Computed values

tetragonal Br1 Cl2 K7 O2 (I4/mmm); r2SCAN+rVV10 shifted to the HSE06 gap; long-wavelength limit of the optical refractive index n_∞ 1.59; ion-clamped dielectric constant 2.53; n at 589 nm 1.65; Δn(λ → ∞) 0.016; birefringence at 589 nm 0.003; lowest photon energy with direct absorption coefficient α_dir ≥ 1 μm⁻¹ 2.31 eV
rhombohedral ordered Mg2Sn0.5Ge0.5 (R-3m); r2SCAN; elastic stiffness constant C11 104 GPa; elastic stiffness constant C12 24.3 GPa; elastic stiffness constant C13 21.5 GPa; elastic stiffness constant C33 110 GPa; elastic stiffness constant C44 41.6 GPa; elastic stiffness constant C14 -1.7 GPa
rhombohedral Eu6 O12 U1 (R-3); r2SCAN; local magnetic moment on Eu 5.96 μB
orthorhombic Ba1 Ir1 O6 Tl2 (Pmn21); r2SCAN; μ_0M_s 0.090 T; degree of spin polarisation at the Fermi energy -76 %
rhombohedral La1 S8 Zr4 (R-3m); r2SCAN; unscreened Drude plasma energy 3.09 eV; lowest bare plasma energy over all polarisations 1.13 eV; lowest plasmon excitation energy 1.53 eV; width Δ(ħω) of the transparency band above the plasmon 0.75 eV; solar absorptance of an opaque sample 63 %; visible light transmission (VLT) through a 10 nm film 70 %
tetragonal Fe1 Pd6 Sn1 (P4/mmm); r2SCAN; bare plasma frequency ω_pl 3.16 eV; rms band velocity at the Fermi level 3.20 ×10⁵ m/s; ρ_0λ product 18.3 ×10⁻¹⁶ Ω m²; lowest plasma frequency ω_p 2.76 eV; largest intraband plasma frequency 3.35 eV; product of resistivity and electron mean free path along the most favourable axis 16.9 ×10⁻¹⁶ Ω m²
LaRh3 (R-3m); r2SCAN; ρλ product along the least favorable axis 14.1 ×10⁻¹⁶ Ω m²
orthorhombic Cl1 O4 P1 Sr2 (Pbcm); HSE06; calculated E_g 6.78 eV
triclinic Cl1 F1 Li1 (P-1); HSE06; calculated minimum direct band gap 4.77 eV; calculated E_g^SOC 4.72 eV
YHfNi2Al4 (Amm2); r2SCAN; elastic stiffness constant C11 192 GPa; elastic stiffness constant C12 107 GPa; elastic stiffness constant C13 64.0 GPa; elastic stiffness constant C22 221 GPa; elastic stiffness constant C23 66.2 GPa; elastic stiffness constant C33 208 GPa
monoclinic N6 Na3 Np2 Pa1 (C2/m), Mössbauer hyperfine parameters of 237Np; r2SCAN; chemical isomer shift of neptunium with respect to NpAl2 -24 mm/s
rhombohedral Mg1 O12 Pu3 Rb2 (R-3m); r2SCAN; E_hull 40 meV atom⁻¹; E_coh per atom 5.11 eV per atom; theoretical density 6.10 g cm⁻³; SOC-corrected formation energy -2.588 eV per atom
orthorhombic ordered CaIn0.5Al0.5 (Amm2); r2SCAN; ρλ product along the least favorable axis 49.4 ×10⁻¹⁶ Ω m²
monoclinic Al1 Cu1 La1 (P21/c); r2SCAN; electric field gradient (EFG) V_zz at lanthanum nuclei 10.5 ×10²¹ V/m²; EFG asymmetry parameter η at the La site 0.25; La quadrupolar coupling constant C_Q (absolute value) 52.1 MHz; highest-frequency La NQR line 11.1 MHz; electric field gradient (EFG) V_zz at copper nuclei 6.39 ×10²¹ V/m²; EFG asymmetry parameter η at the Cu site 0.03
trigonal Ag1 Cl6 Pu1 Sn1 (P-31c); r2SCAN+U; V/N 28.8 Å³ per atom
KLiTe2 (Pnma); r2SCAN+rVV10; V/N 31.8 Å³ per atom